CaWSe4 (I41/a, no. 88) by optB88-vdW → hole conductivity effective mass (directional harmonic mean) 1.044 m₀
Na2ZnSnSeS3 (Cm, no. 8) by PBEsol (remark: doubtful) → hole conductivity effective mass (directional harmonic mean) 1.284 m₀
NaAuI2 (P63/mmc, no. 194) by r²SCAN (remark: doubtful) → hole conductivity effective mass (directional harmonic mean) 1.329 m₀
TlBr2I (C2/m, no. 12) by r²SCAN+rVV10 → hole conductivity effective mass (directional harmonic mean) 1.156 m₀
MgHgZn2S4 (I-42m, no. 121) by PBEsol → hole conductivity effective mass (directional harmonic mean) 0.390 m₀, G_H 23.87 GPa, E_VRH 64.09 GPa, C11 84.12 GPa, C12 57.47 GPa
AcScWO6 (P312, no. 149) by optB88-vdW → hole conductivity effective mass (directional harmonic mean) 1.022 m₀
ordered Mo0.5W0.5Se3 (P4/n, no. 85) by MS0 → hole conductivity effective mass (directional harmonic mean) 1.874 m₀
BaSrAuP (F-43m, no. 216) by PBEsol → hole conductivity effective mass (directional harmonic mean) 0.222 m₀, G_H 26.04 GPa, E_VRH 65.96 GPa, C11 94.65 GPa, C12 23.28 GPa
Ga2GeSe (I-42d) by GLLB-SC → hole conductivity effective mass (directional harmonic mean) 0.162 m₀
ordered AlP0.6Sb0.4 (R3m, no. 160) by v2-sregTM → hole conductivity effective mass (directional harmonic mean) 0.275 m₀
ordered Cd0.8Hg0.2Te (Imm2, no. 44) by r²SCAN → hole conductivity effective mass (directional harmonic mean) 0.188 m₀
B3Al2P2Sb3 (R3m, no. 160) by PBEsol → hole conductivity effective mass (directional harmonic mean) 0.290 m₀
LiNiBr4 (I-4, no. 82) by SCAN+rVV10 (remark: not the ground state; doubtful: it relaxed to a cell whose proportions differ from the given one's by over 8%) → hole conductivity effective mass (directional harmonic mean) 1.038 m₀, largest on-site spin moment 1.683 μ_B
In3YSb2Se6 (Cm, no. 8) by r²SCAN → hole conductivity effective mass (directional harmonic mean) 0.987 m₀
BaSr2As2 (P-3m1, no. 164) by r²SCAN (remark: doubtful: two programs disagree under PBEsol) → hole conductivity effective mass (directional harmonic mean) 1.322 m₀
MgNa2SnTe4 (I-4, no. 82) by PBEsol → hole conductivity effective mass (directional harmonic mean) 0.467 m₀, C11 37.70 GPa, C12 19.40 GPa, C13 16.97 GPa, C33 12.16 GPa
Li2CrInO4 (C2/m, no. 12) by r²SCAN → hole conductivity effective mass (directional harmonic mean) 3.276 m₀, maximum zone-centre phonon frequency ω_max of the modelled cell 624.5 cm-1, largest on-site spin moment 2.587 μ_B
Co2P2SeS (P21, no. 4) by HLE16 (remark: doubtful) → hole conductivity effective mass (directional harmonic mean) 0.405 m₀
LaInCN2O2 (P3m1, no. 156) by r²SCAN (remark: doubtful) → hole conductivity effective mass (directional harmonic mean) 1.796 m₀
Sr2ScBiO6 (R-3) by PBEsol (remark: doubtful) → hole conductivity effective mass (directional harmonic mean) 2.650 m₀
MgCdZnSeS2 (C2) by PBEsol → hole conductivity effective mass (directional harmonic mean) 0.412 m₀, G_H 20.27 GPa, E_VRH 54.76 GPa, maximum zone-centre phonon frequency ω_max of the modelled cell 354.6 cm-1, formation energy referenced to the Imm2 phases of MgCdZnS3 and MgCdZnSe3 0.947 meV atom⁻¹, Poisson's ratio (Voigt–Reuss–Hill average) 0.351
Cd2GeO4 (I-42m, no. 121) by AM05 → hole conductivity effective mass (directional harmonic mean) 2.148 m₀, G_H 14.18 GPa, E_VRH 39.38 GPa, C11 98.94 GPa, C12 68.54 GPa
K4H4Te3S (P1, no. 1) by rev-vdW-DF2 → hole conductivity effective mass (directional harmonic mean) 1.240 m₀
PdO2 (P-3m1) by r²SCAN+D3(BJ) → hole conductivity effective mass (directional harmonic mean) 3.365 m₀
NaNb3O8 (C2/c) by HISS (remark: doubtful) → hole conductivity effective mass (directional harmonic mean) 1.909 m₀
LiFeI4 (I-4, no. 82) by r²SCAN (remark: not the ground state) → hole conductivity effective mass (directional harmonic mean) 0.895 m₀, largest on-site spin moment 3.789 μ_B
Ag2InGaO4 (R-3m, no. 166), 1 + 1 superlattice by PBEsol (remark: doubtful) → hole conductivity effective mass (directional harmonic mean) 0.695 m₀
Cs2Ag3H5 (C2/m) by optB86b-vdW → hole conductivity effective mass (directional harmonic mean) 1.237 m₀
Sr2ZrPdO6 (Fm-3m, no. 225) by r²SCAN (remark: doubtful) → hole conductivity effective mass (directional harmonic mean) 2.091 m₀
Rb2NaRhI2Br4 (C2/m, no. 12) by LDA (remark: doubtful) → hole conductivity effective mass (directional harmonic mean) 2.584 m₀
Pb4CdS5 (R-3m, no. 166) by LDA (remark: doubtful: the gap is so narrow that the bands may be inverted) → hole conductivity effective mass (directional harmonic mean) 0.177 m₀
Mg2HgZnS4 (R3m, no. 160) by r²SCAN → hole conductivity effective mass (directional harmonic mean) 0.499 m₀